Calculated properties

Task: estimate the DFT-PBEsol result for a neutral He interstitial defect in tetragonal LaCu2O4 (space group I41/a, #88) (28 atoms per supercell).
Answer: density of electronic states g(E) within roughly 0.4 eV on either side of the Fermi level 0.374 states/eV per atom, spin polarization near the Fermi level 9.57 %, cell spin magnetic moment 3.338 Bohr magnetons and largest on-site spin moment 0.316 Bohr magnetons

Task: estimate the DFT-PBEsol result for a neutral Br monovacancy (site 1 of 2) in monoclinic WTlOBr4 (space group C2/m, #12) (28 atoms per supercell).
Answer: density of electronic states g(E) within roughly 0.4 eV on either side of the Fermi level 0.588 states/eV per atom

Task: estimate the DFT-HSE06 result for a neutral H interstitial defect in cubic Au7Bi (space group Fm-3m, #225) (32 atoms per supercell).
Answer: density of electronic states g(E) within roughly 0.4 eV on either side of the Fermi level 0.257 states/eV per atom

Task: estimate the DFT-PBEsol result for Al substituting for Si in LaCu2GeSi (space group I4mm) (1 in 5).
Answer: density of electronic states g(E) within roughly 0.4 eV on either side of the Fermi level 0.316 states/eV per atom

Q: What does DFT-PBEsol give for Ag substituting for Cu in ZrRhCuSi2 (space group I-4m2) (1 in 5)?
A: The density of electronic states g(E) within roughly 0.4 eV on either side of the Fermi level is 0.477 states/eV per atom.

Task: estimate the DFT (LDA) result for triclinic Mg2In4Ga (space group P1, #1).
Answer: density of electronic states g(E) within roughly 0.4 eV on either side of the Fermi level 0.407 states/eV per atom

Q: What does DFT-PBEsol give for rhombohedral Cr2Hf2C3 (space group R3m, #160) (remark: doubtful)?
A: The density of electronic states g(E) within roughly 0.4 eV on either side of the Fermi level is 0.478 states/eV per atom and the largest on-site spin moment is 0.665 Bohr magnetons.

Q: What does DFT-HSE06 give for Ti substituting for Cr (site 2 of 2) in WMo2CrN4 (space group P3m1) (16.7% Ti)?
A: The density of electronic states g(E) within roughly 0.4 eV on either side of the Fermi level is 0.318 states/eV per atom.